DFT results

compound & symmetry & system & method & result \\
\hline
orthorhombic Zn3Cu2Ni3 & Immm, #71 & -3% biaxial strain parallel to (001) & r²SCAN & longest Ni–neighbour distance in the first coordination sphere 2.954 Å; strain along the (001) plane normal 1.991 % \\
tetragonal CeOF & P4/nmm, #129 & - & PBEsol+SOC & magnetic moment 0.26 Bohr magnetons per atom \\
Zr4Ti4ZnAg3 & I4mm & - & PBEsol & atomic volume 18.3 A^3/atom \\
monoclinic ZnMg4SeTe4 & Cm, #8 & - & r²SCAN & calculated direct band gap 2.606 eV \\